B<sub>N</sub> (site 2 of 5) in Ti<sub>5</sub>Zr<sub>3</sub>N<sub>8</sub> (F222) (1 out of 16) was studied in DFT-LDA, where its electronic DOS in a window of about ±0.4 eV centered on the Fermi energy equals 0.409 states/eV per atom.